At the r2SCAN+rVV10 level, the reaction O-H* + O-Hf(OH)3* → (O)2Hf(OH)2* + H2O (condensation; following O-H* + HfCl4 → O-HfCl3* + HCl and then O-HfCl3* + H2O → O-HfCl2(OH)* + HCl and then O-HfCl2(OH)* + H2O → O-HfCl(OH)2* + HCl and then O-HfCl(OH)2* + H2O → O-Hf(OH)3* + HCl; the grafted Hf is bonded to one O and two OH of the surface) on hydroxylated α-Al2O3 substrate, (0001) face, bridging OH site density 15.3 nm⁻² (A = 1.37 nm² per surface cell) (remark: not checked against measurements; the path ends above the lowest product, and the step's own rise may be far lower) shows an energetic span of the reaction path, desorption included (largest rise from any state to a later one) of 1.72 eV.